Calculated properties

| Compound | Symmetry | Case | Functional | Remark | Calculated smallest direct gap [eV] |
|---|---|---|---|---|---|
| tetragonal Li2CdSiTe4 | I-4 | - | PW91 | - | 1.728 |
| orthorhombic SrCaAsI | Pmm2 | +0.5% (001) biaxial strain | HSE03 | - | 1.538 |
| monoclinic Li2H2SbCl | Pm | - | PBE | - | 0.682 |
| HfGeSiN4 | Cm | - | HSE06@PBE | - | 2.617 |
| rhombohedral NaLiSb2F12 | R-3m | +1.6% biaxial (10-10) strain at constant perpendicular cell length | RPBE | - | 3.963 |
| In2GaAlSe6 | - | sheet, +1.5% biaxial strain in its plane | HSE06 | - | 1.965 |
| cubic Hg4Te3Se | P-43m | - | PBE0 | - | 0.772 |
| monoclinic LaCu2InO4 | C2/m | - | HSE03 | - | 2.183 |
| monoclinic Ge2STe | Cm | -1% (001) biaxial strain | PBE | - | 0.621 |
| tetragonal Sn5Pb3O8 | P4mm | - | LDA+U | doubtful: the gap is so narrow that the bands may be crossed or inverted | 0.826 |
| orthorhombic YScGaN3 | Imm2 | at 15 GPa | LDA | - | 1.373 |
| orthorhombic WMoO6 | Cmm2 | +1.5% uniaxial strain parallel to [010] | HSE06@PBE | - | 2.939 |